First-principles data

Crystal  Case  Theory  Remark  0 K thermochemical threshold energy [eV]
gas-phase dissociative ionization e⁻ + iPr-fmd → (CH3)2CHNCNCH(CH3)2⁺ + H + 2 e⁻  parent molecule: the neutral radical of the N,N'-diisopropylformamidinato ligand  PBE0-D3(BJ)//ωB97X-D3(BJ)  not checked against measurements  9.62
gas-phase dissociative electron attachment e⁻ + tBuNHNH2 → CH3C(CH2)(CH3)NHNH2 + H⁻  parent molecule: tert-butylhydrazine  B2GP-PLYP-D3(BJ)//ωB97X-D3(BJ)  not checked against measurements  3.72
gas-phase ion-pair formation e⁻ + MnMe(CO)2 → MnMe(CO)⁻ + CO⁺ + e⁻  -  ωB97M-V//ωB97X-D3(BJ)  not checked against measurements; spin-contaminated  13.98
gas-phase EI fragmentation pathway CrH2 + e⁻ → CrH + H⁺ + 2e⁻  -  ωB97M-V//ωB97X-D3(BJ)  not checked against measurements  15.59
gas-phase dissociative electron attachment e⁻ + AuMe3(PMe3) → AuMe3⁻ + PMe3  -  B2GP-PLYP-D3(BJ)//ωB97X-D3(BJ)  not checked against measurements  0.76
gas-phase dissociative ionization e⁻ + InMe(Me-amd) → InMe + Me-amd⁺ (rearranged) + 2 e⁻  Me-amd: N,N'-dimethylacetamidinato  B2GP-PLYP-D3(BJ)//ωB97X-D3(BJ)  not checked against measurements  10.14
gas-phase dissociative ionization e⁻ + BCpCl2 → BCl2 + Cp⁺ + 2 e⁻  -  CCSD(T)//ωB97X-D3(BJ)  not checked against measurements  12.08
gas-phase EI fragmentation pathway SnHF2 + e⁻ → SnHF + F⁺ + 2e⁻  -  r²SCAN-D4//ωB97X-D3(BJ)  not checked against measurements  21.23
the gas-phase dissociative electron attachment e⁻ + Ir(NMe2) → Ir + NMe2⁻  -  PBE0-D3(BJ)//ωB97X-D3(BJ)  not checked against measurements  2.32
gas-phase dissociative ionization e⁻ + SiCl(OMe) → Si(OMe)⁺ + Cl + 2 e⁻  -  r²SCAN-D4//ωB97X-D3(BJ)  not checked against measurements  11.00
gas-phase dissociative electron attachment e⁻ + HfCl3(OiPr) → HfCl3⁻ + OiPr  -  PBE0-D3(BJ)//ωB97X-D3(BJ)  not checked against measurements  4.11
gas-phase EI fragmentation pathway GaH2(AsH3) + e⁻ → GaH(AsH3) + H⁺ + 2e⁻  -  PBE0-D3(BJ)//ωB97X-D3(BJ)  not checked against measurements  15.48
Cl-atom loss on electron ionization of gaseous GaClI (products: GaI⁺ + Cl + 2 e⁻)  -  r²SCAN-D4//ωB97X-D3(BJ)  not checked against measurements  11.46
Br-atom loss on electron ionization of gaseous TaCl2Br2 (products: TaCl2Br⁺ + Br + 2 e⁻)  -  ωB97M-V//ωB97X-D3(BJ)  not checked against measurements  11.16
O-atom loss on electron ionization of gaseous WOCl4(C2H4) (products: WCl4(C2H4)⁺ + O + 2 e⁻)  -  B2GP-PLYP-D3(BJ)//ωB97X-D3(BJ)  not checked against measurements  13.96
reaction SnHF2(g) + e⁻ → SnF2(g) + H⁻(g)  -  PBE0-D3(BJ)//ωB97X-D3(BJ)  not checked against measurements  0.24